CsAcSSe (space group R3m) / r²SCAN / mean electron mass: 0.59 m_e
CuAuZnGeS4 (space group I-4) / mBJ / mean electron mass: 0.23 m_e
BaHBrCl (space group Pm) / N12 / mean electron mass: 0.64 m_e
MgZn4S4Te (space group R3m) / r²SCAN / mean electron mass: 0.20 m_e
MgPbP2O8 (space group C2/m) / r2SCAN+rVV10 / mean electron mass: 0.70 m_e
Ag2HgSnS4 (space group I-42m) / HISS / mean electron mass: 0.17 m_e
Zn5SSe3Te (space group Imm2) / GGA-PBEsol / mean electron mass: 0.10 m_e
KLi2F3 (space group Immm) / GGA-PBEsol / mean electron mass: 0.64 m_e
CsSrCO3F (space group P-6m2) / vdW-DF2 / mean electron mass: 0.53 m_e
ScTaO4 (space group I-4m2) / r²SCAN / mean electron mass: 0.51 m_e
LuTeCl (space group P4/nmm) / HSE06 / mean electron mass: 0.34 m_e
Ga3BP3Sb (space group Amm2) / GGA-PBEsol (remark: doubtful) / mean electron mass: 0.26 m_e
Mg2SrO3 (space group P-3m1) / r²SCAN / mean electron mass: 0.72 m_e
Na2LiSb (space group P63/mmc) / mBEEF (remark: doubtful) / mean electron mass: 0.18 m_e
TiOsAl2 (space group F-43m) / BEEF-vdW / mean electron mass: 0.36 m_e
ZnAlInTiO6 (space group R3) / r2SCAN+D3(BJ) (remark: doubtful) / mean electron mass: 2.39 m_e
InB3N4 (space group P-43m) / TASK / mean electron mass: 0.81 m_e
BaSrMg4As4 (space group C2/m) / GGA-PBEsol (remark: doubtful) / mean electron mass: 0.36 m_e
Tl2MgF4 (space group I4/mmm) / LDA / mean electron mass: 0.39 m_e
BaSrSTe (space group R3m) / HSE06 / mean electron mass: 0.40 m_e
Ca2GeSe4 (space group Ama2) / r²SCAN / mean electron mass: 0.44 m_e
Ba2Se5S (space group C2) / GGA-PBEsol / mean electron mass: 0.54 m_e
NaGaPH (space group P3m1) / PBEsol+D3(BJ)+SOC / mean electron mass: 0.30 m_e
LaInSe2 (space group Amm2) / r²SCAN (remark: doubtful: the gap is so narrow that the bands may be inverted) / mean electron mass: 0.56 m_e
Ga4CO4 (space group Cmc2_1) / LDA / mean electron mass: 0.27 m_e
MgCdHg2Te4 (space group P-42m) / HISS / mean electron mass: 0.10 m_e
CoSnCl6 (space group R-3) / HSE06 / mean electron mass: 0.75 m_e
InAl3P2SbAs (space group Cm) / r²SCAN / mean electron mass: 0.25 m_e
Ba3Be3AsP2H3 (space group R3) / WC / mean electron mass: 1.28 m_e
BaCa2Sb2 (space group P-3m1) / GGA-PBEsol / mean electron mass: 0.50 m_e
CaAg2Te2 (space group P-3m1) / r²SCAN / mean electron mass: 0.15 m_e
YCd2NbO6 (space group R3) / r²SCAN / mean electron mass: 0.46 m_e